{"formula": "NbC (niobium carbide)", "sg": "#225", "case": "iridium diffusing interstitially", "xc": "r²SCAN", "net Bader charge of the Ir atom in the transition state [e]": -0.33, "Ir magnetic moment at the saddle point [μ_B]": 0, "relaxation volume ΔV_rel at the transition state [Å^3]": 25.5, "shortest Ir-C interatomic distance at the saddle point [Å]": 1.93, "shortest Ir-Nb interatomic distance at the saddle point [Å]": 2.17}
{"formula": "defect complex of an oxygen vacancy and an added hydrogen atom near the a-Al2O3/a-SiO2 heterointerface", "case": "0.5 Å into the amorphous SiO2 from interface 1", "xc": "HSE06", "remark": "one site in one model; includes a wider rearrangement of the stack; the passivant doesn't stay bonded at the defect; an unsure charge correction; its depth differs with its charge; not checked against measurements", "binding energy Eb referenced to an isolated H atom, positive for a bound state, for the Fermi level at the valence band maximum of amorphous Al2O3 [eV]": 5.10}
{"formula": "Ni(CH2CHCH2) at Ni-terminated Ni2Si(100) (δ phase, b < a < c axis convention) precovered by 8.6 SiCl per nm²", "case": "1.05 nm² cell", "xc": "RPBE//rev-vdW-DF2", "remark": "the same calculation in rev-vdW-DF2 missed its lab check on clean surfaces; the layer rearranges into a lower form than its reference; it binds differently on the clean surface", "change in E_ads with respect to the pristine surface (positive = less strongly bound) [eV]": 1.52}
{"formula": "4H-silicon carbide", "case": "molybdenum interstitial defect, 4H polytype, charge +2, spin 1, about Cs symmetry, nucleus: Mo with 6 C at 2.13 to 2.30 Å and 6 Si at 2.20 to 2.57 Å, part of the defect and with the most spin", "xc": "HSE06", "remark": "transition-metal guests' couplings missed their lab check; the ground state is unsure; the orbital term is left out, and may be large", "A_iso(⁹⁵Mo) [MHz]": 53.1, "anisotropic ⁹⁵Mo hyperfine constant b (A∥ = a + 2b) [MHz]": -9.91}